Calculated properties

## layer of atomic H on the Rh(111) surface, 14.2 H atoms per nm²
r2SCAN+rVV10 on rescaled rev-vdW-DF2 geometries results
remark: the same calculation in rev-vdW-DF2 missed its lab check on pure metals; the slab may have a lower magnetic state
mean adsorption energy per H atom (H taken from gaseous ½ H2, negative if exothermic): -0.58 eV

## layer of atomic H on the Al/Ir-terminated IrAl(110) surface, 9.8 H atoms per nm²
RPBE on rescaled rev-vdW-DF2 geometries results
remark: the same calculation in rev-vdW-DF2 missed its lab check on pure metals
mean adsorption energy per H atom (H taken from gaseous ½ H2, negative if exothermic): -0.47 eV

## a layer of atomic H on the Pt(111) surface, 14.8 H atoms/nm²
rev-vdW-DF2 results
remark: this method missed its lab check on pure metals
mean adsorption energy per H atom (H taken from gaseous ½ H2, negative if exothermic): -0.39 eV

## layer of atomic H on the Al-terminated θ-CuAl2(001) surface, 9.6 H atoms per nm²
rev-vdW-DF2 results
remark: this method missed its lab check on pure metals
mean adsorption energy per H atom (H taken from gaseous ½ H2, negative if exothermic): -0.08 eV

## layer of atomic H on the stepped Mo(321) surface, 14.4 H atoms per nm²
r2SCAN+rVV10 on rescaled rev-vdW-DF2 geometries results
remark: the same calculation in rev-vdW-DF2 missed its lab check on pure metals
mean adsorption energy per H atom (H taken from gaseous ½ H2, negative if exothermic): -0.75 eV

## layer of atomic H on the Si-terminated CoSi2(111) surface, 10.1 H atoms per nm²
r2SCAN+rVV10 on rescaled rev-vdW-DF2 geometries results
remark: the same calculation in rev-vdW-DF2 missed its lab check on pure metals; the thin clean slab is slightly more stable with its upper planes slid
mean adsorption energy per H atom (H taken from gaseous ½ H2, negative if exothermic): -0.40 eV

## layer of atomic H on the Al/Ni-terminated NiAl(110) surface, 10.0 H atoms per nm²
RPBE on rescaled rev-vdW-DF2 geometries results
remark: the same calculation in rev-vdW-DF2 missed its lab check on pure metals
mean adsorption energy per H atom (H taken from gaseous ½ H2, negative if exothermic): -0.12 eV

## a layer of atomic H on the Ru/Si-terminated CsCl-type RuSi(110) surface, 9.6 H atoms/nm²
r2SCAN+rVV10 on rescaled rev-vdW-DF2 geometries results
remark: the same calculation in rev-vdW-DF2 missed its lab check on pure metals
mean adsorption energy per H atom (H taken from gaseous ½ H2, negative if exothermic): -0.23 eV

## a layer of atomic H on the W(110) surface, 15.8 H atoms/nm²
r2SCAN+rVV10 on rescaled rev-vdW-DF2 geometries results
remark: the same calculation in rev-vdW-DF2 missed its lab check on pure metals
mean adsorption energy per H atom (H taken from gaseous ½ H2, negative if exothermic): -0.73 eV

## a layer of atomic H on the Ru(0001) surface, 10.5 H atoms/nm²
BEEF-vdW on rescaled rev-vdW-DF2 geometries results
remark: the same calculation in rev-vdW-DF2 missed its lab check on pure metals; metastable, as a structure with another adatom moved lies lower
mean adsorption energy per H atom (H taken from gaseous ½ H2, negative if exothermic): -0.36 eV